r2SCAN+rVV10 run on triclinic C₁₀H₉NO₆ in P1̄ finished: average partial charge on carbon by Bader partitioning = 0.44 e, average partial charge on hydrogen by Bader partitioning = 0.10 e, average partial charge on oxygen by Bader partitioning = -0.95 e, average partial charge on nitrogen by Bader partitioning = 0.40 e